Calculated properties

We ran r²SCAN+rVV10 on Y5Te2 (yttrium telluride) [C2/c, monoclinic] and found that its plasma frequency ω_p is 1.38 eV, its v_F,rms is 1.75 ×10⁵ m/s, its λ × ρ_0 is 48.1 ×10⁻¹⁶ Ω m², its minimum plasma energy ħω_p is 1.15 eV, its maximum Drude plasma frequency is 1.56 eV and its ρ × λ (best axis) is 38.2 ×10⁻¹⁶ Ω m².
When intermetallic V4MnIr5 [P4/mmm, tetragonal] is calculated with r²SCAN, the plasma frequency ω_p is 4.70 eV, the v_F,rms is 3.97 ×10⁵ m/s, the λ × ρ_0 is 9.53 ×10⁻¹⁶ Ω m², the minimum plasma energy ħω_p is 3.82 eV, the maximum Drude plasma frequency is 5.09 eV and the ρ × λ (best axis) is 8.16 ×10⁻¹⁶ Ω m².
When Sr8AgN2 [C2/m] is calculated with r²SCAN+rVV10, the plasma frequency ω_p is 1.42 eV, the v_F,rms is 2.74 ×10⁵ m/s, the λ × ρ_0 is 71.0 ×10⁻¹⁶ Ω m², the minimum plasma energy ħω_p is 1.10 eV, the maximum Drude plasma frequency is 1.60 eV and the ρ × λ (best axis) is 60.4 ×10⁻¹⁶ Ω m².
When Ba4AuO (barium gold oxide) [I4_1/a, tetragonal] is calculated with r²SCAN, the plasma frequency ω_p is 0.69 eV, the v_F,rms is 1.30 ×10⁵ m/s, the λ × ρ_0 is 147 ×10⁻¹⁶ Ω m², the minimum plasma energy ħω_p is 0.63 eV, the maximum Drude plasma frequency is 0.72 eV and the ρ × λ (best axis) is 138 ×10⁻¹⁶ Ω m².
We ran r²SCAN+rVV10 on intermetallic BaSr2Ga2 [Cmc2_1, orthorhombic] and found that its plasma frequency ω_p is 0.94 eV, its v_F,rms is 1.58 ×10⁵ m/s, its λ × ρ_0 is 94.3 ×10⁻¹⁶ Ω m², its minimum plasma energy ħω_p is 0.51 eV, its maximum Drude plasma frequency is 1.10 eV and its ρ × λ (best axis) is 71.0 ×10⁻¹⁶ Ω m².
We ran r²SCAN on Sc5ZrC4 (scandium zirconium carbide) [C2/m, monoclinic] and found that its plasma frequency ω_p is 1.91 eV, its v_F,rms is 3.50 ×10⁵ m/s, its λ × ρ_0 is 54.6 ×10⁻¹⁶ Ω m², its minimum plasma energy ħω_p is 1.07 eV, its maximum Drude plasma frequency is 2.25 eV and its ρ × λ (best axis) is 40.5 ×10⁻¹⁶ Ω m².
When La5PdCu2 [I4/mcm] is calculated with r²SCAN, the plasma frequency ω_p is 1.78 eV, the v_F,rms is 1.87 ×10⁵ m/s, the λ × ρ_0 is 32.2 ×10⁻¹⁶ Ω m², the minimum plasma energy ħω_p is 1.58 eV, the maximum Drude plasma frequency is 1.87 eV and the ρ × λ (best axis) is 29.0 ×10⁻¹⁶ Ω m².